DFT results

Calculations on a surface Pt atom (bonded to 9 Pt, and to Cl of the adsorbate; level with the adsorbate-free surface's top heavy atom; one of 5 alike) beside the adsorbed product of the step MoOCl4 → MoOCl3* + Cl* on bare Pt(111) surface (coverage 0.94 per nm²) with r²SCAN+rVV10 (remark: the program warned about the relaxation's electronic state; the product may have lower forms) yield a shortest Pt–Pt bond length of 2.69 Å, a largest bonded Pt–Pt distance of 2.98 Å and a Pt–Cl bond length to the adsorbate of 2.47 Å.